Simulation summary

Compound  Symmetry  System  Functional  Remark  Result
Th2N2Se  P-3m1  (11-20) surface, 4.0 Å film  mBEEF  -  ionization potential 4.4 eV
Au2Nb  P6/mmm, hexagonal  substitutional In on the Au site, substituted fraction x = 1/18  GGA-PBEsol  -  DOS within ~0.4 eV of E_F 0.542 states/eV per atom
WTiV2O8  Cmmm  Nb substituting for V, 1 in 4  optB86b-vdW  -  DOS within ~0.4 eV of E_F 0.471 states/eV per atom; near-E_F spin polarization 53.19 %; total spin moment m_s of the cell 7.008 Bohr magnetons; max. atomic spin moment m_s 1.891 Bohr magnetons
BiMnNa  P4/nmm, tetragonal  substitutional Sn on the Bi site, substituted fraction x = 1/8  AM05+U  doubtful  total spin moment m_s of the cell 0.081 Bohr magnetons; max. atomic spin moment m_s 4.337 Bohr magnetons
cesium lead iodide dibromide (CsPbIBr2)  Cmc21, orthorhombic  -  rSCAN  doubtful: it includes the strain energy of another functional's geometry  formation energy per atom -1.5 eV per atom
Ta3Si5C8  Pm, monoclinic  substitutional In on the Si site (site 3 of 5), substituted fraction x = 1/10  HSE06  -  DOS within ~0.4 eV of E_F 0.271 states/eV per atom
TiHf3Pb4O12  Pm, monoclinic  substitutional Sb on the Pb site (site 3 of 3), substituted fraction x = 1/8  HSE06  -  energy of substitution 1.4 eV
AlPtW3Nb3  R3, rhombohedral  -  PBEsol+DMFT  -  largest screened d-shell local moment in the paramagnetic phase 0.142 Bohr magnetons; largest instantaneous d-shell moment m_inst 1.722 Bohr magnetons; quasiparticle mass enhancement 1.057